amorphous InGaZnO4 generated with a cooling rate of 3 K/ps, Ga atom (bonded to 5 O; 2.92 Å from the defect) at an O vacancy holding one H (charge -1; as H on metal; the missing O was bonded to 3 In; nearest metals In at 1.6 Å, In at 2.1 Å, In at 2.2 Å, Ga at 2.9 Å and Ga at 3.5 Å); LAK on r²SCAN geometries (remark: such values missed their lab check; a learned potential made the glass; metals trap two of the electrons, and in HSE06 such forms are almost never as stable as charge +1); quadrupole coupling C_Q of ⁷¹Ga: -15.2 MHz